DFT results

HSE06 predicts that PrSc11Al12N24 (Pm) has a ρ of 3.62 g/cm3 and a decomposition energy (negative if stable) of 210 meV/atom.
HSEsol gives Rb16K7CuRh8Cl48 (Cm) a ρ of 2.77 g/cm3 and a decomposition energy (negative if stable) of 11 meV/atom.
r²SCAN gives FeCo6In3 (P21/m) a ρ of 9.17 g/cm3, a decomposition energy (negative if stable) of 154 meV/atom, a cohesive energy per atom of 3.92 eV/atom and a Fermi-level density of states of 0.44 per eV per atom.
r²SCAN predicts that BaPd2Ga3 (P6/mmm) has a ρ of 7.82 g/cm3, a decomposition energy (negative if stable) of 101 meV/atom, a cohesive energy per atom of 3.71 eV/atom and a Fermi-level density of states of 0.56 per eV per atom.